First-principles data

- TlAlSiO4 in Pnma: r²SCAN shifted to the HSE06 gap RI at 589 nm (along a) 1.81, n (E ∥ b, λ = 589 nm) 1.78, real part of the refractive index for E ∥ c at 589 nm 1.79; vs lab value: TlAlSiO4 (phase not stated): refractive index = 1.755 (at 589 nm, least principal value), refractive index = 1.78 (at 589 nm, middle principal value)
- CaIn2SnO6 in R3: r²SCAN shifted to the HSE06 gap refractive index for 589 nm light polarised normal to the c axis 2.00, real part of the refractive index for E ∥ c at 589 nm 1.96
- ordered Cd0.8Zn0.2O in I4: r²SCAN shifted to the HSE06 gap refractive index for 589 nm light polarised normal to the c axis 2.41, real part of the refractive index for E ∥ c at 589 nm 2.42
- CsRhTe2 in R-3m: r²SCAN shifted to the HSE06 gap + SOC refractive index for 589 nm light polarised normal to the c axis 4.11, real part of the refractive index for E ∥ c at 589 nm 3.51
- CsInP2S7 in C2: r²SCAN+rVV10 shifted to the HSE06 gap index of refraction at 589 nm for light polarized perpendicular to the ab-plane 2.25, n (E ∥ b, λ = 589 nm) 2.33, RI at 589 nm (along a) 2.37
- Na2LaBiO4 in P2/m: r²SCAN shifted to the HSE06 gap n(589 nm) for E ⊥ bc 2.08, n (E ∥ b, λ = 589 nm) 2.24, real part of the refractive index for E ∥ c at 589 nm 2.25
- Tl2PbTe2 in R-3m: r²SCAN shifted to the HSE06 gap + SOC refractive index for 589 nm light polarised normal to the c axis 5.78, real part of the refractive index for E ∥ c at 589 nm 5.26
- ordered CuGa0.5Al0.5S2 in I-42m: r²SCAN shifted to the HSE06 gap refractive index for 589 nm light polarised normal to the c axis 2.61, real part of the refractive index for E ∥ c at 589 nm 2.68
- NaAg2SnCl8 in P2/m: r²SCAN+rVV10 shifted to the HSE06 gap n (E ∥ b, λ = 589 nm) 1.84, refractive index at 589 nm nearly normal to the bc plane 2.04, 589 nm refractive index for polarization 10° off the c-axis 2.04
- RbTlZnBr4 in P21/m: r²SCAN shifted to the HSE06 gap + SOC n (E ∥ b, λ = 589 nm) 1.93, refractive index at 589 nm nearly normal to the bc plane 1.94, 589 nm refractive index for polarization 8° off the c-axis 1.99
- K3Ca2SbO6 in C2/m: r²SCAN shifted to the HSE06 gap index of refraction at 589 nm for light polarized perpendicular to the ab-plane 1.76, RI at 589 nm (along a) 1.79, n (E ∥ b, λ = 589 nm) 1.79
- CuRhGeS4 in Imma: r²SCAN shifted to the HSE06 gap RI at 589 nm (along a) 4.12, n (E ∥ b, λ = 589 nm) 4.21, real part of the refractive index for E ∥ c at 589 nm 3.93
- NH4YbP2O7 in P21/c: r²SCAN shifted to the HSE06 gap refractive index at 589 nm for light polarized at 22° to a 1.51, n (E ∥ b, λ = 589 nm) 1.52, 589 nm refractive index for polarization 36° off the c-axis 1.53
- Al3O3N in Pnma: r²SCAN shifted to the HSE06 gap RI at 589 nm (along a) 1.82, n (E ∥ b, λ = 589 nm) 1.81, real part of the refractive index for E ∥ c at 589 nm 1.82
- KCo(SO4)2 in P-1: r²SCAN+U shifted to the HSE06 gap refractive index at 589 nm for light polarized at 54° to a 1.77, index of refraction at 44° to the b-axis for a wavelength of 589 nm 1.87, refractive index at 589 nm for light polarized at 37° to a 2.10
- K2CuP3S9 in P21/c: r²SCAN+rVV10 shifted to the HSE06 gap principal refractive index at 589 nm (axis nearly normal to the ab plane) 2.25, n (E ∥ b, λ = 589 nm) 2.26, refractive index at 589 nm for light polarized at 10° to a 2.33
- K3CeY2Se6 in C2/m: r²SCAN+rVV10 shifted to the HSE06 gap index of refraction at 589 nm for light polarized perpendicular to the ab-plane 2.06, RI at 589 nm (along a) 2.16, n (E ∥ b, λ = 589 nm) 2.16
- La3BeInS7 in P63: r²SCAN shifted to the HSE06 gap refractive index for 589 nm light polarised normal to the c axis 2.69, real part of the refractive index for E ∥ c at 589 nm 2.67
- La2SnF8 in C2/m: r²SCAN shifted to the HSE06 gap refractive index at 589 nm for light polarized at 49° to a 1.73, 589 nm refractive index for polarization 27° off the c-axis 1.75, n (E ∥ b, λ = 589 nm) 1.75
- RaPb4Se5 in Immm: r²SCAN shifted to the HSE06 gap + SOC RI at 589 nm (along a) 4.84, n (E ∥ b, λ = 589 nm) 4.63, real part of the refractive index for E ∥ c at 589 nm 4.73
- BiAu3O6 in C2/m: r²SCAN shifted to the HSE06 gap 589 nm refractive index for polarization 40° off the c-axis 2.42, n (E ∥ b, λ = 589 nm) 3.18, refractive index at 589 nm for light polarized at 45° to a 3.21
- ordered Na0.5Li0.5TiO2 in P1: r²SCAN+U shifted to the HSE06 gap index of refraction at 589 nm for light polarized perpendicular to the ab-plane 1.93, refractive index at 589 nm for light polarized at 26° to a 2.30, index of refraction at 26° to the b-axis for a wavelength of 589 nm 2.68
- CrTiNbO6 in P42nm: r²SCAN+U shifted to the HSE06 gap refractive index for 589 nm light polarised normal to the c axis 2.40, real part of the refractive index for E ∥ c at 589 nm 2.56
- CaTiGeO5 in C2/c: r²SCAN shifted to the HSE06 gap n(589 nm) for E ⊥ bc 1.97, n (E ∥ b, λ = 589 nm) 1.98, real part of the refractive index for E ∥ c at 589 nm 2.15